{"compound": "Fe2CoPt2Ni3", "space_group": "P4mm", "method": "DFT-PBEsol", "a-axis lattice constant [angstrom]": 3.688, "c lattice constant [angstrom]": 7.044}
{"compound": "InGa2AlAs4", "space_group": "Pmm2", "system": "Pb substituting for In, 1 in 4", "method": "DFT-r2SCAN", "a-axis lattice constant [angstrom]": 4.096, "lattice parameter b [angstrom]": 8.191, "c lattice constant [angstrom]": 11.68, "average nearest-neighbor distance at the 4-coordinate dopant site [angstrom]": 2.757, "atomic volume change ΔΩ/Ω_0 [%]": 1.499}
{"compound": "ZrGe", "space_group": "Pnma", "method": "DFT-r2SCAN", "a-axis lattice constant [angstrom]": 7.103, "lattice parameter b [angstrom]": 3.913, "c lattice constant [angstrom]": 5.412, "calculated density [g/cc]": 7.236, "⟨d_NN⟩ [angstrom]": 2.698, "shortest interatomic distance d_min [angstrom]": 2.649}
{"compound": "Ti2Ag", "space_group": "I4/mmm", "system": "Hf substituting for Ag, 1 in 9", "method": "DFT-r2SCAN", "a-axis lattice constant [angstrom]": 2.924, "c lattice constant [angstrom]": 12.13, "average nearest-neighbor distance at the 12-coordinate dopant site [angstrom]": 2.946, "atomic volume change ΔΩ/Ω_0 [%]": 1.193}
{"compound": "GeSi5", "space_group": "Amm2", "system": "substitutional Ga on the Ge site, 1 in 12", "method": "DFT-r2SCAN", "a-axis lattice constant [angstrom]": 6.384, "lattice parameter b [angstrom]": 3.849, "c lattice constant [angstrom]": 20.06, "average nearest-neighbor distance at the 4-coordinate dopant site [angstrom]": 2.397, "atomic volume change ΔΩ/Ω_0 [%]": -0.019}
{"compound": "τ-AlMn", "space_group": "P4/mmm", "system": "substitutional Sc on the Al site, 1 in 16", "method": "DFT-r2SCAN", "a-axis lattice constant [angstrom]": 2.757, "c lattice constant [angstrom]": 3.590, "average nearest-neighbor distance at the 12-coordinate dopant site [angstrom]": 2.734, "atomic volume change ΔΩ/Ω_0 [%]": 1.758}
{"compound": "r-BN", "space_group": "R3m", "system": "C substituting for N, 1 in 32", "method": "r2SCAN+rVV10", "a-axis lattice constant [angstrom]": 2.507, "c lattice constant [angstrom]": 9.749, "average nearest-neighbor distance at the 3-coordinate dopant site [angstrom]": 1.506, "atomic volume change ΔΩ/Ω_0 [%]": 0.405}
{"compound": "Nb3S4", "space_group": "P63/m", "system": "substitutional Re on the Nb site, 1 in 12", "method": "DFT-r2SCAN", "a-axis lattice constant [angstrom]": 9.693, "c lattice constant [angstrom]": 3.361, "average nearest-neighbor distance at the 8-coordinate dopant site [angstrom]": 2.557, "atomic volume change ΔΩ/Ω_0 [%]": -0.502}
{"compound": "VRuGa", "space_group": "I4mm", "system": "W substituting for V, 1 in 9", "method": "DFT-r2SCAN", "a-axis lattice constant [angstrom]": 3.011, "c lattice constant [angstrom]": 9.016, "average nearest-neighbor distance at the 14-coordinate dopant site [angstrom]": 2.788, "atomic volume change ΔΩ/Ω_0 [%]": 0.887}
{"compound": "Hg3STe2", "space_group": "I-4m2", "system": "As substituting for S, 1 in 5", "method": "DFT-PBEsol", "a-axis lattice constant [angstrom]": 4.467, "c lattice constant [angstrom]": 18.97, "average nearest-neighbor distance at the 4-coordinate dopant site [angstrom]": 2.590, "atomic volume change ΔΩ/Ω_0 [%]": 0.220}
{"compound": "In6Pt", "space_group": "P4/mmm", "system": "substitutional Co on the Pt site, 1 in 4", "method": "DFT-r2SCAN", "a-axis lattice constant [angstrom]": 4.560, "c lattice constant [angstrom]": 8.121, "average nearest-neighbor distance at the 8-coordinate dopant site [angstrom]": 2.693, "atomic volume change ΔΩ/Ω_0 [%]": -1.399}
{"compound": "VNiO4", "space_group": "Imma", "system": "substitutional Ta on the vanadium site, 1 in 6", "method": "DFT-r2SCAN", "a-axis lattice constant [angstrom]": 5.724, "lattice parameter b [angstrom]": 6.166, "c lattice constant [angstrom]": 6.737, "average nearest-neighbor distance at the 6-coordinate dopant site [angstrom]": 1.981, "atomic volume change ΔΩ/Ω_0 [%]": 1.466}
{"compound": "Ag4Mg6Ba", "space_group": "P-6m2", "system": "substitutional In on the Mg site (11-fold site), 1 in 18", "method": "DFT-r2SCAN", "a-axis lattice constant [angstrom]": 7.975, "c lattice constant [angstrom]": 4.569, "average nearest-neighbor distance at the 11-coordinate dopant site [angstrom]": 3.107, "atomic volume change ΔΩ/Ω_0 [%]": 0.072}
{"compound": "ordered WS0.5Te1.5", "space_group": "P-3m1", "system": "substitutional Ta on the W site (next to 6 Te), 1 in 12", "method": "r2SCAN+rVV10", "a-axis lattice constant [angstrom]": 3.449, "c lattice constant [angstrom]": 27.62, "average nearest-neighbor distance at the 6-coordinate dopant site [angstrom]": 2.746, "atomic volume change ΔΩ/Ω_0 [%]": 0.474}
{"compound": "Ca2PdZn4Si3", "space_group": "P-4m2", "system": "Ag substituting for Zn (site 1 of 3), 1 in 12", "method": "DFT-r2SCAN", "a-axis lattice constant [angstrom]": 4.094, "c lattice constant [angstrom]": 10.66, "average nearest-neighbor distance at the 4-coordinate dopant site [angstrom]": 2.566, "atomic volume change ΔΩ/Ω_0 [%]": 0.760}
{"compound": "Ga3Cu11", "space_group": "Pm", "system": "substitutional In on the Ga site (site 1 of 2), 1 in 6", "method": "DFT-r2SCAN", "a-axis lattice constant [angstrom]": 4.455, "lattice parameter b [angstrom]": 4.226, "c lattice constant [angstrom]": 9.385, "average nearest-neighbor distance at the 12-coordinate dopant site [angstrom]": 2.659, "atomic volume change ΔΩ/Ω_0 [%]": 2.042}